rock salt TiN (Fm-3m), +1.5% biaxial strain in the (001) plane, other dimensions held by MEAM (force field) → energy relative to the unstrained cell 9.633 meV/atom, mean in-plane stress, positive in tension 10.27 GPa
Mo2SSe2Te (P3m1), P3m1 order with 27% unlike pairs by PBE+D3(BJ) → energy relative to the P3m1 order with 31% unlike pairs -2.273 meV/atom